Task: estimate the GGA-PBEsol result for BaSO3 [P2_1/m].
Answer: computed band gap E_g 4.28 eV

Q: What does GGA-PBEsol give for a Be3Zn3S4Se2(010) slab [Cm] (11.2 Å slab)?
A: The computed band gap E_g is 2.88 eV.

Task: estimate the GGA-PBE result for an ordered Ge0.5Si0.5O2(110) slab [I4_1md] (4.3 Å slab).
Answer: computed band gap E_g 3.08 eV

Task: estimate the GGA-PBEsol result for ordered Rb0.5Na0.5LiO [Pmn2_1].
Answer: computed band gap E_g 1.66 eV